First-principles data

formula & space group & case & theory & remark & result \\
\hline
titanium zirconium vanadium selenide (TiZrVSe$_{6}$) & R3 & in the TiZrSnSe$_{6}$ lattice & r2SCAN+rVV10 & - & net magnetic moment μ 0.13 μB per atom \\
cesium lead chloride (CsPbCl$_{3}$) & R-3c & - & DD-RSH-CAM & - & calculated lowest direct band-gap energy E$_{dir}$ 3.946 eV \\
magnesium hafnium nitride (MgHfN$_{2}$) & I-42d & - & DFT (PBEsol) & - & ε$_{s}$ 10.0 \\
BiMnSbO$_{6}$ & P312 & - & r2SCAN+SOC & doubtful: the cell and its end members may not have kept one structure & mixing energy relative to MnSb$_{2}$O$_{6}$ and MnBi$_{2}$O$_{6}$ in the P-31m structure 18.59 meV/atom \\